Simulation summary

PBEsol predicts that Ge3Sn6C in R3m has a density of states within about 0.2 eV of the Fermi energy of 0.181 states/eV per atom. OFR2 gives K2AlF6 in P-3m1 (at 10 GPa) a density of states within about 0.2 eV of the Fermi energy of 1.270 states/eV per atom. LDA gives Au2In4Sn in I4mm a density of states within about 0.2 eV of the Fermi energy of 0.428 states/eV per atom. GFN1-xTB (tight binding) predicts that GeSiC in Ima2 (at 1.5 GPa) has a density of states within about 0.2 eV of the Fermi energy of 0.396 states/eV per atom. r2SCAN predicts that NiCu9 in Cm has a density of states within about 0.2 eV of the Fermi energy of 0.367 states/eV per atom. rev-vdW-DF2 gives AuSe2Br6 in P-1 a density of states within about 0.2 eV of the Fermi energy of 0.328 states/eV per atom. r2SCAN gives rutile-type PdF2 in P42/mnm (started as Pnnm) a density of states within about 0.2 eV of the Fermi energy of 0.853 states/eV per atom and a ΔE relative to the rutile structure of -0.010 meV/atom. HSEsol gives Ta2Pt in I4/mcm a density of states within about 0.2 eV of the Fermi energy of 0.472 states/eV per atom. PBEsol gives W2NiPt in Pmm2 (at 2 GPa) a density of states within about 0.2 eV of the Fermi energy of 0.685 states/eV per atom and an average vF of 3.708 10⁵ m/s. revTPSS predicts that Ru2B3 in P63/mmc has a density of states within about 0.2 eV of the Fermi energy of 0.203 states/eV per atom. r2SCAN gives LaSn in Cmcm (+3% shear strain between [100] and [010]) a density of states within about 0.2 eV of the Fermi energy of 0.748 states/eV per atom, an average vF of 3.512 10⁵ m/s, a ΔE vs. the undeformed cell of 2.575 meV/atom and a stress in shear of 0.855 GPa. r²SCAN+rVV10 predicts that ordered AsGaS1.5Te1.5 in R3m (-1% biaxial strain in the (0001) plane) (remark: doubtful: the average over energy may be far from the value at the Fermi level itself, and can even change the other way) has a density of states within about 0.2 eV of the Fermi energy of 0.152 states/eV per atom.